Calculated properties

crystal	system	method	remark	result
gas-phase reaction V(NtBu)I3 → V(NtBu)I2 + I	-	ωB97M(2)//PBE0-D3(BJ)	far from the other functionals	BDE at 298 K 275.2 kJ mol⁻¹
the gas-phase reaction BCl2(OiPr) → BCl(OiPr) + Cl	-	ωB97M-V//PBE0-D3(BJ)	not checked against measurements	BDE at 298 K 510.6 kJ mol⁻¹; G(products) − G(reactants) at 298 K and 1 bar 468 kJ mol⁻¹; G(products) − G(reactants) at 500 K and 1 bar 439 kJ mol⁻¹; G(products) − G(reactants) at 700 K and 1 bar 410 kJ mol⁻¹
gas-phase reaction Sb(NMe2) → Sb + NMe2	-	r2SCAN-D4//PBE0-D3(BJ)	not checked against measurements; a ground state's spin is unsure	BDE at 298 K 175.1 kJ mol⁻¹
gas-phase reaction TaCl4Br → TaCl4 + Br	-	PBE0-D3(BJ)	-	BDE at 298 K 284.2 kJ mol⁻¹; reaction entropy at 298 K and 1 bar 139 J/(mol K)
gas-phase reaction Ba(iPrCp)2 → Ba(iPrCp) + iPrCp	-	CCSD(T)//PBE0-D3(BJ)	not checked against measurements	BDE at 298 K 370.1 kJ mol⁻¹
gas-phase reaction TeHI → TeH + I	-	ωB97M(2)//PBE0-D3(BJ)	spin-orbit coupling is treated only roughly	BDE at 298 K 157.0 kJ mol⁻¹
gas-phase reaction TiF4(NH3) → TiF4 + NH3	-	ωB97M-V//PBE0-D3(BJ)	not checked against measurements	BDE at 298 K 73.1 kJ mol⁻¹; G(products) − G(reactants) at 298 K and 1 bar 35 kJ mol⁻¹; G(products) − G(reactants) at 500 K and 1 bar 8 kJ mol⁻¹; G(products) − G(reactants) at 700 K and 1 bar -18 kJ mol⁻¹
the gas-phase reaction Ti(NCO)(OMe)3 → Ti(OMe)3 + NCO	-	r2SCAN-D4//PBE0-D3(BJ)	not checked against measurements	BDE at 298 K 438.7 kJ mol⁻¹
gas-phase reaction Ti(NMe2)3(NSi2H6) → Ti(NMe2)3 + NSi2H6	NSi2H6: disilylamido	ωB97M(2)//PBE0-D3(BJ)	not checked against measurements	BDE at 298 K 442.4 kJ mol⁻¹
gas-phase reaction InMeCl2 → InMeCl + Cl	-	CCSD(T)//PBE0-D3(BJ)	not checked against measurements	BDE at 298 K 378.8 kJ mol⁻¹
the gas-phase reaction Zr(OH) → Zr + OH	-	ωB97M(2)//PBE0-D3(BJ)	not checked against measurements; spin-orbit coupling is treated only roughly; a ground state's spin is unsure	BDE at 298 K 508.0 kJ mol⁻¹
the gas-phase reaction TiEt(OMe)3 → Ti(OMe)3 + Et	-	CCSD(T)//PBE0-D3(BJ)	-	BDE at 298 K 229.2 kJ mol⁻¹
gas-phase reaction ZrCl3(NHtBu) → ZrCl3 + NHtBu	-	CCSD(T)//PBE0-D3(BJ)	not checked against measurements	BDE at 298 K 409.6 kJ mol⁻¹
gas-phase reaction Pd(OAc)2 → Pd(OAc) + OAc	-	r2SCAN-D4//PBE0-D3(BJ)	not checked against measurements	BDE at 298 K 345.0 kJ mol⁻¹
gas-phase reaction HfF4(AsH3) → HfF4 + AsH3	-	ωB97M-V//PBE0-D3(BJ)	not checked against measurements	BDE at 298 K 30.3 kJ mol⁻¹; G(products) − G(reactants) at 298 K and 1 bar -6 kJ mol⁻¹; G(products) − G(reactants) at 500 K and 1 bar -34 kJ mol⁻¹; G(products) − G(reactants) at 700 K and 1 bar -61 kJ mol⁻¹
gas-phase reaction Sn(SiH3)Cl3 → Sn(SiH3)Cl2 + Cl	-	ωB97M-V//PBE0-D3(BJ)	-	BDE at 298 K 363.3 kJ mol⁻¹; G(products) − G(reactants) at 298 K and 1 bar 319 kJ mol⁻¹; G(products) − G(reactants) at 500 K and 1 bar 289 kJ mol⁻¹; G(products) − G(reactants) at 700 K and 1 bar 258 kJ mol⁻¹
gas-phase reaction BCl2(OEt) → BCl2 + OEt	-	CCSD(T)//PBE0-D3(BJ)	not checked against measurements	BDE at 298 K 570.9 kJ mol⁻¹
gas-phase reaction MnBr2 → MnBr + Br	-	CCSD(T)//PBE0-D3(BJ)	-	BDE at 298 K 377.9 kJ mol⁻¹
gas-phase reaction Hf(NMe2)3(Me-amd) → Hf(NMe2)2(Me-amd) + NMe2	Me-amd: N,N'-dimethylacetamidinato	r2SCAN-D4//PBE0-D3(BJ)	not checked against measurements	BDE at 298 K 360.5 kJ mol⁻¹
the gas-phase reaction SnMe3(OEt) → SnMe2(OEt) + Me	-	PBE0-D3(BJ)	-	BDE at 298 K 278.1 kJ mol⁻¹; reaction entropy at 298 K and 1 bar 157 J/(mol K)
gas-phase reaction MoOF3 → MoF3 + O	-	CCSD(T)//PBE0-D3(BJ)	not checked against measurements	BDE at 298 K 579.2 kJ mol⁻¹
gas-phase reaction WCl5(NEt2) → WCl5 + NEt2	-	ωB97M-V//PBE0-D3(BJ)	not checked against measurements; unsure, as CCSD(T) disagrees; spin-orbit coupling is treated only roughly	BDE at 298 K 178.2 kJ mol⁻¹; G(products) − G(reactants) at 298 K and 1 bar 117 kJ mol⁻¹; G(products) − G(reactants) at 500 K and 1 bar 76 kJ mol⁻¹; G(products) − G(reactants) at 700 K and 1 bar 37 kJ mol⁻¹
the gas-phase reaction GaH3(OMe2) → GaH3 + Me2O	-	ωB97M(2)//PBE0-D3(BJ)	this method missed its lab check	BDE at 298 K 66.7 kJ mol⁻¹
gas-phase reaction GeCl3(NEtMe) → GeCl2(NEtMe) + Cl	-	ωB97M-V//PBE0-D3(BJ)	-	BDE at 298 K 369.4 kJ mol⁻¹; G(products) − G(reactants) at 298 K and 1 bar 326 kJ mol⁻¹; G(products) − G(reactants) at 500 K and 1 bar 297 kJ mol⁻¹; G(products) − G(reactants) at 700 K and 1 bar 267 kJ mol⁻¹